LAK on r2SCAN geometries predicts that an H atom (neighbours Ga at 1.58 Å (which has 3 O), Zn at 2.07 Å (3 O); nearest O at 2.84 and 2.85 Å) at an O vacancy holding one H (charge -1; as H on metal; the missing O was bonded to 2 Ga and 1 Zn; nearest metals Ga at 1.8 Å, Zn at 2.0 Å, Ga at 2.8 Å, Zn at 3.1 Å and Zn at 3.6 Å) in low-density a-InGaZnO₄ (ρ = 5.24 g/cm³) (remark: such values missed their lab check, which had only other elements; a learned potential made the glass; it may ionize in a larger cell; metals trap two of the electrons, and in HSE06 such forms are almost never as stable as charge +1) has a quadrupole coupling C_Q of ²H of 0.075 MHz and a field-gradient asymmetry η of 0.16.